monoclinic hafnium dioxide, pair made of lutetium incorporated on the hafnium sublattice and titanium incorporated on the hafnium sublattice (Lu$_{Hf}$–Ti$_{Hf}$), charge -1, atom: Lu with 7 O at 2.14 to 2.33 Å, part of the defect by DFT (r2SCAN) => ground-state Bader charge of Lu 2.21 e
intermediate of the gas-phase ligand exchange Ta(N(CH3)2)5 + SiH2Cl2 → TaH(N(CH3)2)4 + SiHCl2N(CH3)2, singlet, with both the old and the new bonds by r2SCAN-D4//ωB97X-D3(BJ) (remark: not checked against measurements) => ΔH_298 with respect to the isolated reactants -18.3 kJ mol⁻¹
beta-gallia, pair made of zirconium incorporated on the gallium sublattice and a vacant gallium site (Zr$_{Ga}$–Vac$_{Ga}$), on the Ga site with 4 O neighbours at a mean 1.84 Å and the Ga site with 4 O neighbours at a mean 1.84 Å, net spin 2 μB at charge +2 and 1 μB at charge +1 by HISS (remark: the same atoms are lower as another defect; one charge is never the lowest (negative U); the pair isn't bound at some charges; the carrier changes its orbital on the way; one vibration describes it poorly; the host also self-traps holes; such barriers missed their lab check, and real ones can be far lower) => hole capture barrier from Marcus theory (initial charge state +1) 0.02 eV
W2C in P-31m, V migration by the vacancy mechanism, on W's site, paired with a vacancy of W, rich limits set by the pure elements or spontaneous vacancies, ignoring other compounds by optB86b-vdW on r2SCAN geometries (remark: the same calculation in r2SCAN missed its lab check; diffusion in real samples may be far faster) => Q with thermal equilibrium vacancies (W-rich limit) 4.24 eV, Q with thermal equilibrium vacancies (C-rich limit) 4.16 eV
polar orthorhombic (Pca21) HfO2 with Er on 6.25% of the cation sites and compensating vacancies on 1.56% of the O sites, (111) film at +2% biaxial strain, one quasi-random Hf30Er2O63 cell, uniform polarization reversal with the polar and spacer layers swapping roles by r2SCAN+rVV10 (remark: another path to the same state is lower; 4f levels left out) => V/N$_{cation}$ at the transition state 35.60 Å^3, calculated band-gap energy (at the transition state) 4.01 eV
Σ9(221)[1$\bar{1}$0] STGB in CsCl-type RuAl with Mn substituted for Ru, 1.25 solute atoms per nm² by LDA + Landauer transport (remark: the same calculation in r2SCAN missed its lab check on pure metals' clean boundaries; what a magnetic solute adds depends strongly on the functional; may not be converged) => Δγ$_{GB}$ (specific resistance change from the clean GB) 0.158 fΩ m², area-normalized resistance 0.974 fΩ m², electron reflection coefficient R (mean) 57.3 %, Landauer–Büttiker conductance per unit area 0.5884 ×10¹⁵ S/m²
ZnTe in F-43m, N on Te's site next to a vacancy of Te, charge +1, Cs symmetry, local vibrational mode: the 3rd highest of 6 found about its light atoms, mainly a stretch of Zn-N by PBEsol at r2SCAN's lattice (remark: the structure may be metastable in r2SCAN; further local modes may be missing) => harmonic vibrational frequency (64-site supercell, single k-point) 461 cm⁻¹
a bilayer of GaSe-type GaInS2 (S-In-Ga-S from the bottom) on HfSe2 midway between AbC AccA and AbC BaaB stacking, sites lettered from the bottom, anions in capitals, strained to a common lattice by HSE06-D3(BJ) on r2SCAN+rVV10 geometries (remark: not checked against measurements) => dipole potential step (upper vacuum relative to lower vacuum) 382.8 mV
gas-phase ligand exchange Ti(CH$_3$CH(CH$_3$)O)4 + Al(CH$_3$)$_3$ → Ti(CH$_3$CH(CH$_3$)O)3(CH$_3$) + Al(CH$_3$CH(CH$_3$)O)(CH$_3$)$_2$ by collision-limit rate theory on ωB97M-V//ωB97X-D3(BJ) (remark: not checked against measurements; no saddle was found, and the real rate may be far lower; the pair may be trapped as a complex) => log10 of an upper bound on the high-pressure-limit rate coefficient in cm³ molecule⁻¹ s⁻¹ at 100 °C -9.8, log10 of an upper bound on the high-pressure-limit rate coefficient in cm³ molecule⁻¹ s⁻¹ at 200 °C -9.7, log10 of an upper bound on the high-pressure-limit rate coefficient in cm³ molecule⁻¹ s⁻¹ at 300 °C -9.6, log10 of an upper bound on the high-pressure-limit rate coefficient in cm³ molecule⁻¹ s⁻¹ at 400 °C -9.5
saddle point for the gas-phase AlH(CH$_3$)$_2$ + CH$_3$CH$_2$OH → Al(CH$_3$CH$_2$O)(CH$_3$)$_2$ + H$_2$ protonolysis reaction, singlet path by ωB97X-D3(BJ) => forming H–H bond length 1.06 Å, Mayer bond order of the forming H-H bond 0.43
gas-phase ion-pair formation e⁻ + Ti(OMe)4(NHMe2) → Ti(OMe)3(NHMe2)⁺ + OCH3⁻ + e⁻ by PBE0-D3(BJ)//ωB97X-D3(BJ) (remark: not checked against measurements) => thermochemical reaction threshold ΔE(0 K) 7.06 eV
amorphous In-Zn oxide (In:Zn = 1:3), Zn atom (with a share of the trapped electrons; neighbours O at 1.91, 1.99 and 1.99 Å; nearest metal In at 2.62 Å; 4.74 Å from the defect) at interstitial H (charge -1; as a hydroxyl; nearest metals Zn at 2.3 Å, Zn at 2.5 Å, Zn at 2.7 Å, In at 2.7 Å and In at 2.7 Å) by r2SCAN ΔSCF (remark: not checked against measurements; a learned potential made the glass; it may ionize in a larger cell; metals trap two of the electrons, and in HSE06 such forms are almost never as stable as charge +1; without the cell's charged background, about 0.2 eV higher per unit of positive charge) => Zn 2p core-level shift (CLS) from the mean Zn binding energy in the pristine film 0.02 eV
amorphous Hf0.5Zr0.5O2 on amorphous SiO2, O vacancy (charge +2; 3.1 Å into the amorphous SiO2 from the interface; nearest its centre are O at 1.2 Å, O at 1.7 Å and Si at 2.0 Å) in a stack by PBEsol on HSE06 geometries (remark: atoms' shifts narrowly missed their lab check; one small model of the interface; includes a wider rearrangement of the stack) => defect-induced chemical shift of the oxygen 1s binding energy (initial state, one atom, 2nd highest value among 3 environments at 3.4 Å from the defect centre) 0.67 eV, initial-state O 1s core-level shift (CLS) in binding energy due to the defect for a single atom at 3.4 Å from its centre (highest in value of 3 inequivalent sites there) 0.81 eV, initial-state O 1s core-electron binding energy shift (ΔCEBE) induced by the defect on one atom lying 3.6 Å from its centre, the lower in value of 2 classes at that radius 0.23 eV, initial-state contribution to the defect-induced O 1s binding-energy shift ΔE$_B$ of an individual atom 3.6 Å from the defect center (algebraically higher of 2 distinct shifts at that distance) 0.35 eV, defect-induced initial-state Si 2p core-level shift for one atom 3.6 Å from the defect center 0.69 eV
aqueous reaction Zr(OSiH$_3$)$_2$(OH)-OSiH$_3$ + HF (Zr–O cleavage, Zr silicate cluster model), 3 further explicit waters, etchant at 1 mol/L, a path on which the metal first binds the new group by LC-ωPBE-D3(BJ)/SMD//B3LYP-D4 (remark: this method missed its lab check; the metal has fewer neighbors than in many solids, so may react far more easily than its film; the metal may hold too few waters; ωB97M-V's barriers on metals are below measured ones; forms with a further bridge, which can be much lower, were left out) => ΔG‡ at 25 °C (maximum rise in G from the reactants or any prior minimum) 53.9 kJ mol⁻¹, log10 of the Eyring rate constant per bond (s⁻¹) at 25 °C and 1 M etchant 3.4
bare In$_{0.5}$Ga$_{0.5}$As(110) slab, etch step *AsH2 + *AsH → *As + AsH3(g) (AsH3 forming from AsH2 and a neighbouring AsH; once the site has reacted with 3 HCl), 1.46 nm² cell by RPBE//r2SCAN+rVV10 (remark: not checked against measurements; other bonds change too; the alloy is an ordered stand-in; the initial surface may have a lower form; the product's form varies between like surfaces) => ΔE$_{rxn}$ (to separated products) -0.43 eV
rhombohedral Bi2Te3 in R-3m, Si on Te's site, on the 6c site with 3 Bi + 2 Te neighbours at a mean 3.36 Å by r2SCAN+rVV10 with HSE06 band edges (remark: unreliable, as a larger cell changes the relaxation energy greatly; this method missed its lab check on levels) => relaxation energy E$_{rel}$ (electron capture, initial charge +4) 0.12 eV, avg. phonon energy (e⁻ capture at q = +4) 10 meV
Ta in Im-3m, kink in the step along [001] on the (110) surface, unreconstructed, from the vicinal (14 7 -1) surface with kinks 11.5 Å apart and terraces 7.0 Å wide, mean over the Ta atoms with 11 neighbours within 3.41 Å by DFT-PBEsol => displacement u$_⊥$ from the bulk lattice site (normal to the vicinal plane, positive outwards) 0.01 Å, mean bond strain with respect to the bulk crystal -0.3 %, occupied d-band center relative to the Fermi level -1.59 eV
amorphous In$_2$O$_3$, O atom (bonded to 3 In; 3.06 Å from the defect) at an O vacancy holding one H (charge +1; as H on metal; the missing O was bonded to 4 In; nearest metals In at 2.3 Å, In at 2.4 Å, In at 2.5 Å, In at 2.6 Å and In at 3.5 Å) by HSE06 on r2SCAN geometries (remark: such values missed their lab check; a learned potential made the glass) => ¹⁷O QCC (C_Q) 5.15 MHz
H migration toward the interior of CoSi$_2$ at its Co/Si-terminated (110) facet, 1.2 H atoms/nm², from its most stable site up to 2.15 Å deep to that 2.15 to 4.3 Å deep by rev-vdW-DF2 (remark: not checked against measurements; not the effective barrier, as the route passes a lower minimum that would trap the atom) => transition-state energy relative to the initial state, excluding zero-point energy 0.26 eV
reaction of adsorbed Al(CH$_3$)$_3$F with adsorbed PtF$_5$ to form adsorbed Al(CH$_3$)$_2$F and Pt(CH$_3$)F$_5$ on Pt(111) by RPBE//rev-vdW-DF2 (remark: this method puts whole depositions too far uphill; a bond is so stretched that an adsorbate may be little more than its pieces) => reaction energy relative to isolated adsorbed species, without coadsorbate interactions -1.19 eV
the reaction N2H4* → 2 NH2* on Rh(211) precovered with 1.7 hfac per nm², 1.78 nm² cell, hfac: hexafluoroacetylacetonate by RPBE//rev-vdW-DF2 (remark: the layer has a lower arrangement that the search missed; the search may have missed a lower arrangement of the layer; the clean surface's cell may differ in width) => TS energy shift, covered minus clean surface, gas-referenced -0.30 eV
PSG with a cation fraction P/(P + Si) of 1/9 (model Si$_{32}$P$_4$O$_{74}$), reaction P-O + H2S → P-SH + H-O of one molecule with one P-O bond, at one 1.55 Å bond picked as typical, with the attacked P bonded to 4 O, and the leaving O to 1 P and 1 Si at an angle of 152° to the bond by r2SCAN+rVV10 (remark: the glass is a bond-switching model; other bonds change too; the highest of 2 saddles; a higher saddle may lie on the way) => zero-point correction to E$_{TS}$, with the free gas and the empty glass as reference 0.09 eV
Al$_7$BN$_8$ in Cm, No. 8, gold in an interstitial position (Au$_{i}$), an ordered alloy by DD-RSH-CAM (remark: a lower state may be missing; spin-orbit coupling matters here, and is left out; less sure for a partly filled d or f shell; a charge may not be stable; this method missed its lab check) => (2+/3+) triple donor level above the valence band 0.38 eV, (2+/3+) triple donor level below the conduction band 5.52 eV, (+/2+) double donor level above the valence band 0.49 eV, (+/2+) double donor level below the conduction band 5.40 eV, (2-/-) double acceptor level above the valence band 4.96 eV, (2-/-) double acceptor level below the conduction band 0.93 eV
amorphous indium gallium zinc oxide with an atomic ratio of In:Ga:Zn = 1:2:1, O atom (bonded to 1 In and 2 Ga; to 3 Ga without the defect; 1.77 Å from the defect) at an O vacancy (charge +2; the missing O was bonded to 1 In, 2 Ga and 1 Zn; nearest metals In at 2.2 Å, Ga at 2.3 Å, Ga at 2.3 Å, Zn at 2.4 Å and Ga at 3.2 Å) by HSE06 on r2SCAN geometries (remark: such values missed their lab check; a learned potential made the glass; includes a lasting rearrangement of the glass) => ¹⁷O QCC (C_Q) 6.20 MHz